Simulation summary

Crystal & Symmetry & Functional & Result \\
\hline
MnCoIr$_6$ & P4/mmm & r2SCAN meta-GGA & density of states at the Fermi energy including spin-orbit interaction 0.85 per eV per atom; atomisation energy per atom including spin-orbit effects 5.89 eV atom⁻¹ \\
Hf$_8$CN$_4$ & R$\bar{3}$m & r2SCAN meta-GGA & density of states at the Fermi energy including spin-orbit interaction 0.43 per eV per atom; atomisation energy per atom including spin-orbit effects 7.13 eV atom⁻¹ \\
Tb$_5$NiPb$_3$ & P6$_3$/mcm & r2SCAN meta-GGA & density of states at the Fermi energy including spin-orbit interaction 0.81 per eV per atom \\
La$_5$AuZn$_4$ & P4/mmm & r2SCAN meta-GGA & density of states at the Fermi energy including spin-orbit interaction 0.88 per eV per atom \\